DFT results

Task: estimate the WC result for SnGeSi4O12 (No. 5).
Answer: average volume per atom 12.8 Å3/atom